DFT results

Crystal	Symmetry	Case	Method	Remark	Result
non-crystalline In–Ga–Zn oxide with [In]:[Ga]:[Zn] = 1:2:1	-	O atom (neighbours Ga at 1.89 Å (which has 4 O), In at 2.22 Å (5 O), In at 2.23 Å (5 O), In at 2.44 Å (6 O); 1.75 Å from the defect) at an O vacancy (charge +2; the missing O was bonded to 2 In and 1 Ga; nearest metals Ga at 2.0 Å, In at 2.0 Å, In at 2.9 Å, In at 3.4 Å and Ga at 3.5 Å)	r2SCAN	not checked against measurements; a learned potential made the glass; includes a lasting rearrangement of the glass; without the cell's charged background, about 0.2 eV higher per unit of positive charge; with the core hole its sign may differ	initial-state O 1s binding-energy shift (relative to its element's mean in the defect-free film) 1.20 eV; initial-state O 1s binding-energy shift (relative to the same atom without the defect) 0.81 eV
gas-phase reaction Si(OMe)3(OSiH3) → Si(OMe)2(OSiH3) + OMe	-	-	CCSD(T)//PBE0-D3(BJ)	not checked against measurements	bond dissociation enthalpy at 298 K 525.7 kJ/mol
amorphous C96H54 (a-C:H, [H] = 36 at.%)	-	one CH4 molecule, at the migration bottleneck of one glass model, centred 1.8 Å from the nearest atom before gas insertion, tightest contact 1.66 Å from guest H to host H	r2SCAN on r2SCAN+rVV10 geometries	not checked against measurements; the glass is a bond-switching model; a lower path may be missing	barrier to permeation (highest point of the easiest path through the glass, relative to the free gas) 2.14 eV; barrier to diffusion (highest point of the easiest path through the glass, relative to the lowest site) 2.13 eV
mixed H/Cl-terminated Si(110), made from the one-H-per-top-Si-atom surface by replacing 7.2 H per nm² with Cl	-	removal of one surface atom as SiCl4(g), lateral cell area of 1.25 nm²	rev-vdW-DF2//r2SCAN+rVV10	not checked against measurements; an upper bound	removal energy (at the easiest site found, with any ligands taken from the surface) 3.79 eV
NiCl2 (10-14)	-	reaction Ni* + 2 Cl* + dmpe(g) → Ni vacancy + NiCl2(dmpe)(g) (dmpe = 1,2-bis(dimethylphosphino)ethane) at a top Ni atom (originally bonded to 5 Cl), lateral cell area of 1.44 nm²	ωB97M-V//r2SCAN+rVV10	not checked against measurements; another spin state is close in energy	overall reaction energy per atom removed 0.98 eV
non-crystalline In–Ga–Zn oxide with [In]:[Ga]:[Zn] = 3:1:1	-	O atom (of a hydroxyl; neighbours In at 2.27 Å (which has 6 O), In at 2.28 Å (6 O), In at 2.62 Å (6 O); H at 0.972 Å; 0.97 Å from the defect) at interstitial H (charge +1; as a hydroxyl; nearest metals In at 2.6 Å, In at 2.6 Å, In at 3.0 Å, Ga at 3.2 Å and In at 3.8 Å), broadened by 1 eV, energy scale aligned to the experimental peak of ZnO	r2SCAN with half a core hole	not checked against measurements; a learned potential made the glass	peak cross-section of the O K-edge absorption (1st of 3 peaks) 1.32 Mb; peak cross-section of the O K-edge absorption (2nd of 3 peaks) 1.23 Mb; peak cross-section of the O K-edge absorption (3rd of 3 peaks) 0.52 Mb
gas-phase reaction Si(CH3)3(NHSi(CH3)3) + SiF(OSiH3)3 → SiF(CH3)3 + Si(CH3)3(NHSi(OSiH3)3)	-	second reactant: a molecular model of a fluoride; surface modeled: silica	transition-state theory with Eckart tunneling on ωB97M-V//ωB97X-D3(BJ)	not checked against measurements; part of the path wasn't followed, so the barrier may be higher	log10 of the reaction probability per collision (100 °C, high-pressure limit) -21.8; log10 of the reaction probability per collision (200 °C, high-pressure limit) -19.2; log10 of the reaction probability per collision (300 °C, high-pressure limit) -17.4; log10 of the reaction probability per collision (400 °C, high-pressure limit) -16.1
zinc-blende AlP	F-43m	vacancy on P's site, charge +3, no free-carrier scattering, 1e20 defects/cm³	r2SCAN + T-matrix and Boltzmann transport	this method missed its lab check on dopants that give free carriers; the defect's scattering is probably a little low; a lower structure may have been missed; this charge state may not be the stable one	lattice thermal conductivity at 300 K (free paths limited by boundaries to 20 nm) 8.95 W/(m K); lattice thermal conductivity at 300 K (free paths limited by boundaries to 100 nm) 15.5 W/(m K); lattice thermal conductivity at 300 K (free paths limited by boundaries to 1000 nm) 24.0 W/(m K)
C-for-O substitution in the TaN(001)/a-HfO2/TaN(001) stack (excess O: 4.8 nm⁻²)	-	2.0 Å from the outermost atomic plane of the electrode at interface 1, coordinated by 2 Hf and 1 Ta, 8.0×10¹³ cm⁻²	r2SCAN	one site in one model; not checked against measurements	formation energy at the electrode's Fermi level (against graphite and O2 molecules) 5.71 eV
aqueous cleavage of the Si-H bond of Si(OSiH3)2(SiH3)-H (a cluster model of silicon's native oxide) by water	-	in neat water with 3 additional explicit waters, associative route	PBE0-D3(BJ)/SMD//B3LYP-D4	this method missed its lab check	Gibbs energy barrier at 25 °C (largest rise from the reactants or any minimum reached first) 86.7 kJ/mol; log10 of the Eyring rate per bond in s⁻¹ (25 °C, in pure water) -2.4
4H-SiC	P63mc	C on Si's site next to a vacancy of Si, 4H polytype, charge -2, spin 1, on the hexagonal site of Si and the quasi-cubic site of Si, about C1 symmetry	HSE06	-	net spin on all the C atoms 1.94 electrons; net spin on all the Si atoms 0.06 electrons
gas-phase reaction SnH3(hmds) → SnH2 + SiMe3(NHSiMe3)	-	hmds: bis(trimethylsilyl)amido	ωB97M(2)//PBE0-D3(BJ)	not checked against measurements	activation enthalpy at 298 K (one step) 200.0 kJ/mol
gas-phase dissociative ionization e⁻ + Sn(hmds) → Sn⁺ + hmds + 2 e⁻	-	hmds: bis(trimethylsilyl)amido	r2SCAN-D4//ωB97X-D3(BJ)	not checked against measurements	thermochemical threshold energy at 0 K 10.36 eV
W-substituted InGaZnO4 (R3m, 11.1% of the Ga sublattice, 1.4×10²¹ cm⁻³)	-	host crystal with unmixed Ga and Zn layers at its undoped r2SCAN lattice constants, regularly spaced neutral dopants on sites with mirror symmetry only, without spin-orbit effects	r2SCAN	not checked against measurements; another form is close in energy, and other methods may prefer it; one dopant per cell can't show mixed charge states	number of free electrons per dopant 1
CH2NH2* on Ru(10-11)	-	-	r2SCAN+rVV10//rev-vdW-DF2	the same calculation in rev-vdW-DF2 missed its lab check	formation energy (against CH4(g), NH3(g) and H2(g)) -0.15 eV
hydroxylated α-cristobalite SiO2(101) (single silanols, 4.9 OH/nm²)	-	surface O atom (bonded to H and Si, and to Al of the adsorbate; donating an H bond to O; 0.1 Å below the adsorbate-free surface's top heavy atom) beside intact adsorbed AlMeCl2, adsorption density 0.61 nm⁻²	r2SCAN+rVV10	-	bond length O-H 0.99 Å; bond length O-Si 1.69 Å; bond length O-Al (to the adsorbate) 1.89 Å; hydrogen-bond length from H to its acceptor (donated to O) 1.94 Å